SiO2 in the amorphous state, one Ne atom, at one cell's bottleneck, in a ring of 9 Si and 9 O atoms, centred 2.62 Å from the nearest atom of the undisturbed glass, closest contact Ne to O 2.69 Å, at the transition state by r²SCAN+rVV10 (remark: a learned potential made the glass) → atoms-in-molecules (AIM) charge on neon -0.02 e, maximum atomic displacement of the glass 0.08 angstrom, strain energy stored in the glass 0.01 eV